First-principles data

With PET-OMat-S (machine-learned potential), we obtain for Ta4RuAu [P4/mmm] (remark: doubtful: it relaxed to a cell whose proportions differ from the given one's by over 8%) a B_0 of 196 GPa.

With PET-MAD-S 1.6 (machine-learned potential), we obtain for CrB-type niobium monoboride [Cmcm] (under biaxial strain of +0.75% in the (001) plane) an energy relative to the unstrained structure of 2.182 meV/atom and an average in-plane stress (σ_xx + σ_yy)/2 (tensile > 0) of 4.044 GPa.